cristobalite-type BAsO₄, +2.4% biaxial strain in the (110) plane / RS-DDH / computed energy band gap: 8.17 eV
La₄As [No. 221] / WC / atomic volume: 38.2 Å3/atom
Ra₂ZnF₆ [No. 164], on the lattice of Ba2ZnF6 / r²SCAN / average nearest-neighbor distance ⟨d_NN⟩: 2.177 angstrom / ⟨d⟩ from the Ra site to its 12 NNs: 2.839 angstrom
Ca₂Mg₃Pd [No. 166] / WC / ΔE_f: -0.29 eV per atom
RbK₄CuO₂S [No. 123] / GGA-PBEsol / ΔE_f: -1.08 eV per atom
ScTiP2 [R-3m] / HSE / frequency of the lowest Γ-point optical mode (negative values denote imaginary frequencies): 202.9 cm⁻¹
Mo₂PtNi [No. 25] / HSE / electronic density of states near the Fermi level (within about 0.2 eV): 0.529 states/eV per atom / mean Fermi speed: 4.754 10⁵ m/s
Mn₂OsC₆As₆ [No. 162] / mBEEF / magnetic moment: 0.67 Bohr magnetons per atom
Mg₃PBrI₂ [No. 6] / GGA-PBEsol / atomic volume: 32.4 Å3/atom
Ge₃SnO₈ [No. 47] / PET-OMAD-S (machine-learned potential) / atomic volume: 10.1 Å3/atom
GeC₂N₂S₂ [No. 2], on the lattice of SnC2N2S2 / DD-r2SCANH+SOC / computed direct band gap: 3.684 eV
HfSeH₂ [No. 107] / GLLB-SC / directional harmonic mean hole mass ⟨1/m_h*⟩⁻¹: 0.280 mₑ
ZrIr2Zn [P4/mmm], -0.75% biaxial strain in the (110) plane / vdW-DF3-opt1 / atomic volume: 15.2 Å3/atom
Ti2ZnSb3 [P-4m2] / GGA-PBEsol / ρλ perpendicular to the c-axis: 12.99 10⁻¹⁶ Ω m² / c-axis resistivity–mean free path product: 37.07 10⁻¹⁶ Ω m² / VRH Poisson's ratio: 0.237 / v_L (polycrystal): 4.996 km/s / isotropic aggregate V_S: 2.932 km/s / θ_D from elastic constants: 359.1 K
HP-Bi₂O₃ [No. 159], -1.6% biaxial strain in the (0001) plane / r²SCAN / static dielectric constant κ: 42.2 [experiment: unstrained Bi2O3 (P21/c): static permittivity = 18.2 (298 K, at 2 MHz)]
BaHgAsH [No. 129], -0.5% biaxial strain in the (001) plane / GGA-PBEsol / computed energy band gap: 0.00 eV
Ba₂RuTlO₆ [No. 225] / MACE-MPA-0 (machine-learned potential) (remark: not the ground state; without LO-TO splitting) / top zone-centre optical mode: 627 cm⁻¹
Mg₂HgZn₂S₅ [No. 160] / GGA-PBEsol / ΔE_f: -0.91 eV per atom
GeBi₂STe₃ [No. 160] / HSE / computed energy band gap: 0.38 eV
Pb₇Si₃C₄ [No. 160] / GGA-PBEsol / atomic volume: 21.6 Å3/atom
Ca₂AgZn [No. 123] / r2SCAN+SOC (remark: doubtful) / mean Fermi speed: 5.422 10⁵ m/s
GaSeBr [No. 11] / rVV10 / ΔE_f: -0.78 eV per atom
InGaAl₃N₅ [No. 44] / GGA-PBEsol / atomic volume: 11.5 Å3/atom
Sc₄As₃Se [No. 221] / PET-OMAD-S (machine-learned potential) (remark: without LO-TO splitting) / top zone-centre optical mode: 252 cm⁻¹
InGa₅ScSb₇ [No. 160] / r²SCAN / directional harmonic mean hole mass ⟨1/m_h*⟩⁻¹: 0.170 mₑ
LaCO3F [P-62m], +2.4% shear strain between [0001] and [11-20] / HISS+SOC / computed energy band gap: 7.84 eV
Zn₂TeSe [No. 8], +2.4% biaxial strain in the (001) plane / r²SCAN / atomic volume: 30.6 Å3/atom
LuCo₂Ge₂ [No. 139] / BLYP / atomic volume: 16.1 Å3/atom
Ti5Mo3 [Pmm2] / GGA-PBEsol / frequency of the lowest Γ-point optical mode (negative values denote imaginary frequencies): 97.27 cm⁻¹
SrLaPd₂As₂ [No. 164] / r²SCAN / intrinsic resistivity at 300 K: 22.0 μΩ·cm
Sc2In2YN5 [R3m] / GGA-PBEsol / bulk modulus: 189 GPa
Sr₂Fe₂OS₂H₂ [No. 139] / PBEsol+SOC / electronic density of states near the Fermi level (within about 0.2 eV): 0.479 states/eV per atom / highest spin moment of any atom: 3.355 μB / highest atom-resolved orbital moment m_L in absolute value: 0.053 μB